DFT results

Au1 C2 K1 in P42/mmc by optB88-vdW -> lowest optical phonon at the zone centre (negative if imaginary) 21.26 cm⁻¹
Lu1 O6 Sr2 W1 in C2/m by HSE06 hybrid DFT -> lowest optical phonon at the zone centre (negative if imaginary) 72.62 cm⁻¹
ordered MgTe0.25Se0.75 in Pm-3m by HSE06 hybrid DFT -> lowest optical phonon at the zone centre (negative if imaginary) 58.09 cm⁻¹
GeNb2SiSb2 in P-4m2 by DFT (PBEsol) -> lowest optical phonon at the zone centre (negative if imaginary) 104.8 cm⁻¹, resistivity from phonons at 300 K (in the basal plane) 21.00 μΩ cm, resistivity from phonons at 300 K (along c) 26.72 μΩ cm, electron-phonon coupling constant λ 0.106, electrons' mean free path at 300 K 19.65 nm
Bi1 Cu1 Sn1 in F-43m by optB88-vdW -> lowest optical phonon at the zone centre (negative if imaginary) 73.66 cm⁻¹
PS2 in C2 by rVV10 -> lowest optical phonon at the zone centre (negative if imaginary) 35.20 cm⁻¹
Pt2 Se6 Sn1 in P-3m1, +1.5% biaxial strain in the (0001) plane, other dimensions held by r²SCAN+D3(BJ) -> lowest optical phonon at the zone centre (negative if imaginary) 19.27 cm⁻¹
CrB-type yttrium monosilicide in Cmcm by PET-MAD-S 1.6 (machine-learned potential) -> lowest optical phonon at the zone centre (negative if imaginary) 143.2 cm⁻¹
C1 Ge1 Sn2 in P63mc, -1.2% biaxial strain in the (10-10) plane by PET-OMat-S (machine-learned potential) -> lowest optical phonon at the zone centre (negative if imaginary) 18.88 cm⁻¹
ordered MgS0.5Te0.5 in I-42d, at 3 GPa by r2SCAN meta-GGA -> lowest optical phonon at the zone centre (negative if imaginary) 65.78 cm⁻¹, mean lattice thermal conductivity at 300 K 7.426 W/(m K), lattice thermal conductivity across the c axis at 300 K 7.532 W/(m K), lattice thermal conductivity along the c axis at 300 K 7.214 W/(m K), mean lattice thermal conductivity at 300 K with a single isotope of each element 7.698 W/(m K)
KS8 in I4/mmm by DFT-LDA -> lowest optical phonon at the zone centre (negative if imaginary) -140.2 cm⁻¹
rhombohedral Bi2Te3 in R-3m, -1.5% uniaxial strain along [11-20] by rVV10 -> lowest optical phonon at the zone centre (negative if imaginary) 37.93 cm⁻¹